DFT results

- AgS2 (space group Cc), tellurium substitutional on sulfur (TeS) (site 4 of 4), substituted fraction x = 1/24: DFT-PBEsol energy of substitution 0.40 eV